First-principles data

Cd2HgSe3 (space group R3), neutral Cd vacancy (site 2 of 2), 24-atom cell | r2SCAN (remark: doubtful: the moment doesn't fit the electron count, so bands are partly filled on this k-mesh) | calculated largest gap near E_F: 0.494 eV | calculated occupied-unoccupied gap: 0.000 eV
Sn2GeS3Se3 (space group P3m1) | r²SCAN+D3(BJ) | calculated largest gap near E_F: 0.459 eV | calculated occupied-unoccupied gap: 0.459 eV
Ga3Al2BAs6 (space group C2), neutral Ga vacancy (site 2 of 3), 72-atom cell | r2SCAN | calculated largest gap near E_F: 1.026 eV | calculated occupied-unoccupied gap: 0.000 eV
monoclinic K₂BaThS₄ (space group P2/m, #10), substitutional Nb on the Th site, 1 out of 4 | DD-r²SCANH (remark: doubtful) | calculated largest gap near E_F: 2.993 eV
orthorhombic CsPS₃ (space group Immm, #71), neutral missing S atom (5-fold site), simulation box of 40 atoms | TASK | calculated largest gap near E_F: 2.542 eV | calculated occupied-unoccupied gap: 2.542 eV
orthorhombic ordered In₀.₇₅Al₀.₂₅P₀.₅Sb₀.₅ (space group Fmm2, #42), neutral missing Sb atom, simulation box of 32 atoms | revPBE0 | calculated largest gap near E_F: 0.918 eV | calculated occupied-unoccupied gap: 0.918 eV | net magnetic moment of the simulation cell (spin only): 1 Bohr magnetons | largest atomic spin magnetic moment: 0.181 Bohr magnetons
rhombohedral NiHgF₆ (space group R3̄, #148), substitutional Pt on the Ni site, 1 out of 4 | vdW-DF-cx | calculated largest gap near E_F: 0.771 eV | calculated occupied-unoccupied gap: 0.771 eV
cubic ordered LiCl₀.₇₅Br₀.₂₅ (space group Pm3̄m, #221), neutral missing Li atom (next to 6 Cl), simulation box of 32 atoms | HSE06 (remark: doubtful: the run may have ended in a false, metastable or unconverged electronic or spin state) | calculated largest gap near E_F: 7.434 eV
Mg2SiO4 (space group Cmc21), Ru substituting for Si, 1 in 6 | HSE06 | calculated largest gap near E_F: 2.951 eV | calculated occupied-unoccupied gap: 2.951 eV | net magnetic moment of the simulation cell (spin only): 2 Bohr magnetons [experiment: undoped Mg2SiO4 (forsterite, Pnma): band gap 7.8 eV]
orthorhombic CsKCdPb (space group Ama2, #40), substitutional Ba on the K site, 25% Ba doping | DD-r²SCANH | calculated largest gap near E_F: 0.411 eV | calculated occupied-unoccupied gap: 0.000 eV
Mg2SeI2, sheet | vdW-DF2 | calculated largest gap near E_F: 2.584 eV | calculated occupied-unoccupied gap: 2.584 eV
α-tellurium(IV) oxide (space group P4₁2₁2, #92), substitutional Cd on the Te site, 1 out of 16 | HSE06 | calculated largest gap near E_F: 2.888 eV | calculated occupied-unoccupied gap: 0.037 eV [experiment: undoped TeO2 (α, P41212): optical gap 3.75 eV]